Calculated properties

| Formula | Symmetry | Theory | High-frequency dielectric constant | Lattice contribution to the permittivity ε_latt | Refractive index (RI) | Birefringence | sub-bandgap reflectance | Electronic polarizability [Å³ per formula unit] |
|---|---|---|---|---|---|---|---|---|
| Ca2TiSn2O8 | C2/m | r2SCAN | 3.85 | 12.6 | 1.96 | 0.227 | 0.106 | 20.1 |
| ruthenium zirconium silicide Ru2ZrSi | Fm-3m | r2SCAN | 27.5 | 29.6 | 5.24 | 0.000 | 0.462 | 12.6 |